* In3AlP2As2 (Amm2): LDA (remark: doubtful: it includes the strain energy of another functional's geometry) formation enthalpy -0.27 eV atom⁻¹
* Ca2AlSbO6 (C2/m): HSE06 computed min. direct gap 5.136 eV
* Ta₂AgGa₅ (P4/mmm, #123): BEEF-vdW average DOS within approximately ±0.2 eV of the Fermi level 0.478 states/eV per atom
* Ca₅B₃O₉F (Cm, #8), -0.75% uniaxial strain along [010]: HSE06+BSE lowest direct exciton binding energy 0.847 eV, RI at 589 nm (incl. excitons) 1.752
* NbBTe (R-3m, #166): rVV10 average DOS within approximately ±0.2 eV of the Fermi level 0.192 states/eV per atom, modulus of rigidity (Hill average) 49.23 GPa, Young's modulus (Voigt–Reuss–Hill average) 120.4 GPa, elastic stiffness c11 235.8 GPa, elastic stiffness c12 60.17 GPa, elastic stiffness c13 20.61 GPa
* Sc₃Ru₂Au (P4/mmm, #123): PBEsol elastic stiffness c33 223.0 GPa, elastic stiffness c44 54.42 GPa, intraband plasma frequency ωp (E ∥ c) 4.715 eV, product of resistivity and electron mean free path, averaged over directions 14.92 10⁻¹⁶ Ω m², product of resistivity and electron mean free path in the ab plane 14.39 10⁻¹⁶ Ω m², bulk resistivity × MFP, c direction 16.10 10⁻¹⁶ Ω m²
* TaTe2H (R3m): rev-vdW-DF2 elastic stiffness c33 40.25 GPa, elastic stiffness c44 13.86 GPa, Poisson's ratio (Voigt–Reuss–Hill average) 0.221
* PdAlO₂ (R-3m, #166): HSE06 bulk modulus 209 GPa
* In₃Ga₃Sb₂As₂P₂ (Cm, #8): PBEsol modulus of rigidity (Hill average) 30.83 GPa, Young's modulus (Voigt–Reuss–Hill average) 78.63 GPa, Γ-point frequency of the computational cell's topmost phonon branch 334.6 cm⁻¹, mixing energy relative to In₃Ga₃Sb₂P₄ and In₃Ga₃Sb₂As₄ in the Cm structure -1.986 meV/atom, Poisson's ratio (Voigt–Reuss–Hill average) 0.275, Vickers hardness HV from an empirical formula 4.655 GPa
* Sb₂S (P4/nmm, #129): LDA average DOS within approximately ±0.2 eV of the Fermi level 0.491 states/eV per atom
* NaAcTe₂ (P6₃/mmc, #194): PBEsol atomic volume 36.7 Å3/atom
* CrC₄ (P4/mnc, #128): optB88-vdW average DOS within approximately ±0.4 eV of the Fermi level 0.373 states/eV per atom, spin polarisation of the electronic states near the Fermi level 33.85 %, maximum site-projected spin moment 2.398 μB